Simulation summary

PBEsol on r2SCAN+rVV10 geometries run on unsupported (101) nanosheet comprising 6 cationic layers of t-HfO2 (P42/nmc), indexed on a 3.6 × 3.6 × 5.2 Å cell, bare, doped with 1 Ti for Hf per 45 Å² cell, dopants in the middle layers (remark: not checked against measurements) finished: solution energy (taking up rutile TiO2 and giving off monoclinic HfO2) = 0.163 eV per Ti, magnitude of the change on doping in the vacuum-level step = 0.01 eV
PBEsol on r2SCAN+rVV10 geometries run on a free-standing (-111) film of 6 cation layers cut from monoclinic (P21/c) Hf0.5Zr0.5O2, Hf and Zr in alternate planes, bare, doped with 1 Ti for Hf per 44 Å² cell, dopants in the second cation layer (remark: not checked against measurements) finished: solution energy (taking up rutile TiO2 and giving off monoclinic HfO2) = 0.323 eV per Ti, change on doping in the vacuum-level step (face near the dopants minus far face) = 0.06 eV